Calculated properties

DD-r2SCANH predicts that ordered In₀.₅Al₀.₂₅Ga₀.₂₅S (Cm) has a calculated direct gap Eg,dir of 2.257 eV.

r2SCAN gives NaAgAl₂S₄ (I4̄) (biaxially strained by +1% in the (001) plane) a calculated direct gap Eg,dir of 3.164 eV.

PBEsol0 gives Zr2PbGeS6Se2 (Cm) a calculated direct gap Eg,dir of 1.916 eV.

M05 gives B₂CTe (I4̄2d) a calculated direct gap Eg,dir of 1.458 eV.